Task: estimate the DFT-HSE06 result for stannite CuZn₂GaSe₄.
Answer: theoretical bandgap energy 1.86 eV

Q: What does DFT-r2SCAN give for Sc₄Ga₃Si in Pmm2, no. 25?
A: The theoretical bandgap energy is 0.00 eV.

Task: estimate the DFT-r2SCAN result for La₅Cu₆ in Cmmm, no. 65.
Answer: theoretical bandgap energy 0.00 eV

Task: estimate the DFT-HSE06 result for Cd2Sn2AsP3 in C2.
Answer: theoretical bandgap energy 0.97 eV

Q: What does DFT-HSE06 give for ScSbS₃ in P2₁/m, no. 11?
A: The theoretical bandgap energy is 1.41 eV.

Task: estimate the DFT-r2SCAN result for Pb₁₆PtZr₁₂Ti₃O₄₈ in P1, no. 1.
Answer: theoretical bandgap energy 2.77 eV

Task: estimate the r2SCANh result for Sr₂₄HfGe₇O₄₀ in Imm2, no. 44.
Answer: theoretical bandgap energy 4.29 eV

Task: estimate the DFT-r2SCAN result for Ti₅C₃Se₂ in R3̄m, no. 166.
Answer: theoretical bandgap energy 0.00 eV